First-principles data

1. amorphous InGaZnO4 (cooled at 270 K/ps), O atom (bonded to 1 In and 2 Ga; 2.82 Å from the defect) at an O vacancy holding one H (charge +1; as H on metal; the missing O was bonded to 2 In, 1 Ga and 1 Zn; nearest metals Ga at 1.8 Å, Zn at 2.2 Å, In at 2.6 Å, In at 2.8 Å and Ga at 3.3 Å): DFT-r2SCAN (remark: such values missed their lab check; a learned potential made the glass; the sign means little, as η is near 1) ¹⁷O quadrupole coupling constant (C_Q) -5.06 MHz, asymmetry parameter of the nuclear quadrupole interaction 0.97
2. amorphous In-Ga-Zn oxide (In:Ga:Zn = 2:1:2), O atom (bonded to 3 In and 1 Zn; 3.91 Å from the defect) at interstitial H (charge +1; as a hydroxyl; nearest metals In at 2.5 Å, Ga at 2.7 Å, In at 2.7 Å, In at 2.9 Å and Ga at 2.9 Å): HSE06 on r²SCAN geometries (remark: such values missed their lab check; a learned potential made the glass) ¹⁷O quadrupole coupling constant (C_Q) 3.73 MHz
3. a-In–Ga–Zn–O with cation ratio In:Ga:Zn = 3:1:2, O atom (bonded to 2 In and 1 Zn; to 2 In and 2 Zn without the defect; 2.75 Å from the defect) at interstitial H (charge +1; as a hydroxyl; nearest metals Zn at 2.3 Å, Zn at 2.4 Å, In at 2.6 Å, In at 2.6 Å and In at 2.8 Å): DFT-r2SCAN (remark: such values missed their lab check; a learned potential made the glass) ¹⁷O quadrupole coupling constant (C_Q) 4.19 MHz, asymmetry parameter of the nuclear quadrupole interaction 0.55
4. a-In–Ga–Zn–O with cation ratio In:Ga:Zn = 1:1:4, O atom (bonded to 1 In, 1 Ga and 2 Zn; 3.27 Å from the defect) at an O vacancy holding one H (charge -1; as H on metal; the missing O was bonded to 1 Ga and 2 Zn; nearest metals Zn at 1.6 Å, Zn at 1.7 Å, Zn at 2.1 Å, Zn at 2.2 Å and Zn at 3.3 Å): HSE06 on r²SCAN geometries (remark: such values missed their lab check; a learned potential made the glass; it may ionize in a larger cell; metals trap two of the electrons, and in HSE06 such forms are almost never as stable as charge +1; includes a lasting rearrangement of the glass; the sign means little, as η is near 1) ¹⁷O quadrupole coupling constant (C_Q) -3.42 MHz
5. amorphous In-Ga-Zn oxide (In:Ga:Zn = 4:1:1), O atom (bonded to 4 In; 3.12 Å from the defect) at an O vacancy holding one H (charge -1; as H on metal; the missing O was bonded to 2 In and 1 Ga; nearest metals In at 1.7 Å, In at 1.8 Å, In at 2.1 Å, In at 3.0 Å and In at 3.6 Å): HSE06 on r²SCAN geometries (remark: such values missed their lab check; a learned potential made the glass; it may ionize in a larger cell; metals trap two of the electrons, and in HSE06 such forms are almost never as stable as charge +1) ¹⁷O quadrupole coupling constant (C_Q) -3.12 MHz
6. a-In–Ga–Zn–O with cation ratio In:Ga:Zn = 4:2:3, O atom (bonded to 2 In and 2 Zn; 3.98 Å from the defect) at an O vacancy (charge +2; the missing O was bonded to 2 In, 1 Ga and 1 Zn; nearest metals Zn at 2.0 Å, In at 2.2 Å, Ga at 2.3 Å, In at 2.6 Å and Zn at 3.1 Å): DFT-r2SCAN (remark: such values missed their lab check; a learned potential made the glass) ¹⁷O quadrupole coupling constant (C_Q) -2.65 MHz, asymmetry parameter of the nuclear quadrupole interaction 0.34
7. amorphous indium-zinc oxide (2:1 In:Zn), O atom (bonded to 4 In; 2.82 Å from the defect) at interstitial H (charge -1; as a hydroxyl; nearest metals Zn at 2.5 Å, Zn at 2.6 Å, In at 2.6 Å, In at 2.6 Å and In at 2.8 Å): DFT-r2SCAN (remark: such values missed their lab check; a learned potential made the glass; it may ionize in a larger cell; metals trap two of the electrons, and in HSE06 such forms are almost never as stable as charge +1; includes a lasting rearrangement of the glass) ¹⁷O quadrupole coupling constant (C_Q) 1.82 MHz, asymmetry parameter of the nuclear quadrupole interaction 0.82
8. a-In–Ga–Zn–O with cation ratio In:Ga:Zn = 1:1:2, O atom (bonded to 1 In and 2 Zn; 2.76 Å from the defect) at interstitial H (charge +1; as a hydroxyl; nearest metals Zn at 2.3 Å, Zn at 2.6 Å, Zn at 2.6 Å, In at 2.7 Å and In at 2.8 Å): DFT-r2SCAN (remark: such values missed their lab check; a learned potential made the glass) ¹⁷O quadrupole coupling constant (C_Q) 5.48 MHz, asymmetry parameter of the nuclear quadrupole interaction 0.54
9. amorphous indium-zinc oxide (5:1 In:Zn), O atom (bonded to 3 In and 1 Zn; 3.84 Å from the defect) at interstitial H (charge -1; as a hydroxyl; nearest metals Zn at 2.5 Å, In at 2.6 Å, In at 2.8 Å, In at 2.9 Å and In at 2.9 Å): DFT-r2SCAN (remark: such values missed their lab check; a learned potential made the glass; it may ionize in a larger cell; metals trap two of the electrons, and in HSE06 such forms are almost never as stable as charge +1; includes a lasting rearrangement of the glass) ¹⁷O quadrupole coupling constant (C_Q) -1.78 MHz, asymmetry parameter of the nuclear quadrupole interaction 0.42
10. amorphous In-Ga-Zn oxide (In:Ga:Zn = 3:1:1), O atom (neighbours In at 2.04 Å (which has 5 O), In at 2.08 Å (5 O), In at 2.11 Å (5 O); 2.85 Å from the defect) at an O vacancy holding one H (charge -1; as H on metal; the missing O was bonded to 2 In and 1 Zn; nearest metals In at 1.6 Å, In at 2.1 Å, In at 2.2 Å, Zn at 2.6 Å and Zn at 3.1 Å): DFT-r2SCAN (remark: such values missed their lab check; a learned potential made the glass; it may ionize in a larger cell; metals trap two of the electrons, and in HSE06 such forms are almost never as stable as charge +1) ¹⁷O quadrupole coupling constant (C_Q) 4.94 MHz, asymmetry parameter of the nuclear quadrupole interaction 0.57
11. a-In–Ga–Zn–O with cation ratio In:Ga:Zn = 2:1:1, O atom (bonded to 3 In and 1 Zn; to 3 In without the defect; 3.37 Å from the defect) at interstitial H (charge -1; as a hydroxyl; nearest metals In at 2.5 Å, In at 2.7 Å, Zn at 2.7 Å, In at 2.8 Å and Ga at 3.0 Å): DFT-r2SCAN (remark: such values missed their lab check; a learned potential made the glass; metals trap two of the electrons, and in HSE06 such forms are almost never as stable as charge +1; includes a lasting rearrangement of the glass) ¹⁷O quadrupole coupling constant (C_Q) -2.59 MHz, asymmetry parameter of the nuclear quadrupole interaction 0.68
12. a-In–Ga–Zn–O with cation ratio In:Ga:Zn = 2:2:1, O atom (bonded to 1 In, 2 Ga and 1 Zn at 1.88 to 2.10 Å), defect-free, melt-quenched sample 7: LAK on r²SCAN geometries (remark: such values missed their lab check; a learned potential made the glass) ¹⁷O quadrupole coupling constant (C_Q) 3.82 MHz
13. amorphous indium-zinc oxide (1:3 In:Zn), O atom (bonded to 1 In and 3 Zn at 1.99 to 2.07 Å), defect-free, melt-quenched sample 1: DFT-r2SCAN (remark: such values missed their lab check; a learned potential made the glass) ¹⁷O quadrupole coupling constant (C_Q) -2.86 MHz, asymmetry parameter of the nuclear quadrupole interaction 0.25
14. amorphous In-Ga oxide (In:Ga = 1:1), O atom (bonded to 1 In and 2 Ga; 2.92 Å from the defect) at an O vacancy (charge 0; the missing O was bonded to 3 Ga; nearest metals Ga at 1.5 Å, Ga at 1.7 Å, Ga at 2.5 Å, In at 3.0 Å and Ga at 3.3 Å): HSE06 on r²SCAN geometries (remark: such values missed their lab check; a learned potential made the glass) ¹⁷O quadrupole coupling constant (C_Q) 6.34 MHz
15. In2O3 (amorphous), O atom (bonded to 4 In; 3.89 Å from the defect) at an O vacancy holding two H (charge +2; as one H on metal and a hydroxyl; the missing O was bonded to 4 In; nearest metals In at 2.1 Å, In at 2.5 Å, In at 2.8 Å, In at 2.9 Å and In at 3.5 Å): HSE06 on r²SCAN geometries (remark: such values missed their lab check; a learned potential made the glass) ¹⁷O quadrupole coupling constant (C_Q) 3.67 MHz